Computed values

compound  symmetry  functional  result
BaTiSi2O7  P4bm  r2SCAN meta-GGA  calculated density 3.81 g/cm3; energy relative to competing phases 21 meV per atom; cohesive energy per atom 6.48 eV atom⁻¹
hexagonal Al5C3N  #194  AMSET without the carriers' screening of phonons (r²SCAN's bands fitted to HSE06's, with spin-orbit coupling)  μn at 900 K from AMSET 22 cm² V⁻¹ s⁻¹; n-type PF_max at 900 K calculated with AMSET 12.3 μW/(cm K²); AMSET-predicted Seebeck coefficient α at 900 K for 10¹⁹ cm⁻³ electron doping -384 uV/K; peak n-type ZT at 900 K with an assumed lattice thermal conductivity 0.70; AMSET-calculated n-type mobility at 900 K along the axis with the second-highest mobility 27 cm² V⁻¹ s⁻¹; Fröhlich scattering rate for electrons in the pristine material at 900 K 192.9 per ps
triclinic VThO4Br  #2  r²SCAN+rVV10  calculated density 5.75 g/cm3; cohesive energy per atom 6.50 eV atom⁻¹
orthorhombic Rh3AsO12P2  #63  HSE06 hybrid DFT  computed band-gap energy (incl. SOC) 2.43 eV
CsBa5Ta4Nb2O18  P4/mmm  r2SCAN meta-GGA  calculated density 8.11 g/cm3; energy relative to competing phases 46 meV per atom; cohesive energy per atom 6.63 eV atom⁻¹; electronic DOS g(EF) 0.22 per eV per atom
orthorhombic CaGeN2  #19  r²SCAN+U, for one domain at 0 K  absolute value of the piezoelectric charge constant d33 along the c axis 0.0 pC/N
AlYO3 perovskite  -  HSE06 hybrid DFT  computed min. direct gap 7.36 eV; computed band-gap energy (incl. SOC) 7.34 eV
tetragonal MoLa2O6  #142  r2SCAN meta-GGA  magnetic moment per atom 0.00 Bohr magnetons per atom
trigonal Sn2Bi2S5  #164  r²SCAN+rVV10  calculated density 5.94 g/cm3; energy relative to competing phases 58 meV per atom; cohesive energy per atom 3.47 eV atom⁻¹
monoclinic WVO4  #13  r²SCAN+U  magnetic moment per atom 0.00 Bohr magnetons per atom
tetragonal Ga14Au8K  #139  r²SCAN+rVV10  magnetic moment per atom 0.00 Bohr magnetons per atom
monoclinic Y4Sb3O16As(021) surface  #5  r2SCAN meta-GGA  surface formation energy 1.22 J/m^2